DFT results

1. 4H-SiC, Au at an interstitial site, 4H polytype, charge 0, spin 1/2, about C1 symmetry, nucleus: C with 4 Si at 1.83 to 1.90 Å, 1.83 Å from the atom with the most spin: r²SCAN on HSE06 geometries (remark: this charge is never the stable one; in a test radical the isotropic part was over 25% off the all-electron value) isotropic ¹³C hyperfine coupling a 36.1 MHz, axial ¹³C hyperfine coupling b (A∥ = a + 2b) 4.27 MHz
2. cubic diamond (C), Ag substitutional, charge +2, spin 1/2, about C3v symmetry, nucleus: C with 4 C at 1.53 to 1.56 Å, 2.55 Å from the atom with the most spin, mean of 6 alike: PBEsol on HSE06 geometries isotropic ¹³C hyperfine coupling a 4.36 MHz, axial ¹³C hyperfine coupling b (A∥ = a + 2b) 1.24 MHz, net spin on the atom (in its Voronoi cell) 0.008 electrons